We ran GFN1-xTB (tight binding) on AlB4N5 (space group Imm2) (+1% biaxial strain in the (001) plane) and found that its volume per atom is 7.0 Å3/atom.

We ran r²SCAN on Al6BSb7 (space group R3m) and found that its electronic DOS in a window of about ±0.4 eV centered on the Fermi energy is 0.055 states/eV per atom.